HfPtAl5 (P4/mmm, #123) by r2SCAN meta-GGA → Pt–Al nearest-neighbor distance 2.53 Å, smallest aluminum–aluminum separation d_min 2.83 Å, Hf–Al nearest-neighbor distance 2.87 Å
MgSn3 (P63/mmc, #194) by r2SCAN meta-GGA → imaginary part of the dielectric constant due to interband transitions at 3 eV 7.8, imaginary part of the dielectric constant due to interband transitions at 5 eV 1.7
RbMgScBr6 (P-31c, #163) by r²SCAN + spin-orbit coupling → valence-band spin splitting 0.00 meV, linear-in-k valence-band spin-splitting parameter 0.00 eV Å, conduction-band spin splitting Δ_c 0.00 meV, conduction band spin splitting parameter α_c 0.00 eV Å
KHg5Cl11 (C2/m, #12) by r²SCAN+rVV10 → energy offset between the first and second valence bands 0.01 eV
Na2InMoF8 (Cmmm) by r²SCAN+U → electron effective mass along c 0.67 m_0, effective mass of electrons along the crystallographic a axis 0.79 m_0, electron effective mass m_e* along the b direction 0.90 m_0
Ca5YSe6 (C2/m, #12) by r²SCAN+rVV10 (remark: metallic, and in good metals electrons carry most of the heat) → B/G ratio 1.47, longitudinal sound velocity v_L 5.17 km s⁻¹, v_t 3.09 km s⁻¹, mean sound velocity v_m 3.42 km s⁻¹, Debye temperature θ_D 347 K, κ_ph,min 0.73 W m-1 K-1
KTlHgSnTe4 (I222, #23) by r²SCAN + spin-orbit coupling → r2SCAN band gap with spin-orbit coupling 0.81 eV
Ba3CaOs2O9 (P-3m1, #164) by HSE06 hybrid DFT → calculated band gap 2.42 eV
PtAu2Sn6 (P-31m) by r2SCAN meta-GGA → real permittivity ε′ at 633 nm -12, imaginary relative permittivity (2nk) at 633 nm 28
La4ON2 (R-3m, #166) by r²SCAN+rVV10 → magnetic moment per atom 0.12 Bohr magnetons per atom
Sr2SbAs2 (P4/mbm, #127) by r²SCAN+rVV10 → Sb quadrupolar coupling magnitude 438 MHz, position of the highest-frequency peak in the antimony NQR spectrum 131 MHz, V_zz(As) 21.9 ×10²¹ V/m², As quadrupolar asymmetry parameter η_Q 0.11, As quadrupolar coupling magnitude 165 MHz, position of the highest-frequency peak in the arsenic NQR spectrum 82.5 MHz
Mn2Rh4GaGe (R-3m) by r2SCAN meta-GGA → real permittivity ε′ at 633 nm 3.3, imaginary relative permittivity (2nk) at 633 nm 20
LaY2SnN (P4/mmm, #123) by r2SCAN meta-GGA → N_5d(E_F) of La in states/(eV·La atom) 0.78, N_4f(E_F) of La in states/(eV·La atom) 0.12, N_4d(E_F) of Y in states/(eV·Y atom) 0.93, N_5s(E_F) of Sn in states/(eV·Sn atom) 0.025, N_5p(E_F) of Sn in states/(eV·Sn atom) 0.19, N_2p(E_F) of N in states/(eV·N atom) 0.078
C7H6NNaO3S2 (P212121, #19) by HSE06 hybrid DFT → calculated minimum direct energy gap 3.55 eV, calculated E_g (with SOC) 3.50 eV
Sr2Ni4SbAs3 (P-4m2, #115) by r2SCAN meta-GGA → unscreened intraband plasma energy 3.73 eV, minimum unscreened plasma energy over polarizations 2.38 eV, energy of the lowest plasmon mode 15.16 eV, −ε_1/ε_2 at 633 nm 0.36, total solar absorptance of an opaque surface 45 %, visible transmittance T_vis at a film thickness of 10 nm 51 %
Rh5IrZn6 (Cmmm, #65) by r2SCAN meta-GGA → wavelength of the reflectance dip 590 nm, reflectance at the dip 43 %
FeIn2TiO6 (P1, #1) by r²SCAN+U → effective mass of electrons 0.42 m_0
BaPt3P (P4/nmm, #129) by r2SCAN meta-GGA (remark: metallic, and in good metals electrons carry most of the heat) → B/G ratio 2.65, longitudinal sound velocity v_L 3.88 km s⁻¹, v_t 1.95 km s⁻¹, mean sound velocity v_m 2.18 km s⁻¹, Debye temperature θ_D 241 K, κ_ph,min 0.60 W m-1 K-1
Mn2F7 (C2/c) by r²SCAN+U+rVV10 → 3d orbital population per Mn atom (occupied states) 4.7, band center ε_3d − E_VBM of occupied Mn states -4.58 eV, 2p orbital population per F atom (occupied states) 5.5, band center ε_2p − E_VBM of occupied F states -4.14 eV
Tl2PbPu3O12 (P-1) by r²SCAN+U → 6s orbital population per Tl atom (occupied states) 1.8, band center ε_6s − E_VBM of occupied Tl states -2.77 eV, 6p orbital population per Tl atom (occupied states) 0.4, band center ε_6p − E_VBM of occupied Tl states -2.92 eV, 6s orbital population per Pb atom (occupied states) 1.8, band center ε_6s − E_VBM of occupied Pb states -5.60 eV
FrMgVF6 (Imma, #74) by HSE06 hybrid DFT → magnitude of the largest V magnetic moment within atomic spheres 1.53 μ_B
YSc2Ag4Si4 (Immm, #71) by r2SCAN meta-GGA → average net Bader charge per Y atom 1.70 e, average net Bader charge per Sc atom 1.58 e, average net Bader charge per Ag atom -0.53 e, average net Bader charge per Si atom -0.68 e
YNi2Sb (P63/mmc, #194) by r2SCAN meta-GGA → imaginary part of the dielectric constant due to interband transitions at 3 eV 9.8, imaginary part of the dielectric constant due to interband transitions at 5 eV 9.1
Pd3Cu2Au3 (Immm, #71) by r2SCAN meta-GGA → CIE L* 81, colour parameter a* 1, b* (CIELAB color) 5, chroma C* 5